First-principles data

## Y₃Zn₂CdIn₆ [C2/m], +2% [010] uniaxial strain
SOGGA11 results
atomic volume: 24.7 Å³ per atom

## FrBiBr₆ [R3̄], ε_biax = +0.75% in the (112̄0) plane
PET-MAD-S 1.6 (machine-learned potential) results
atomic volume: 35.9 Å³ per atom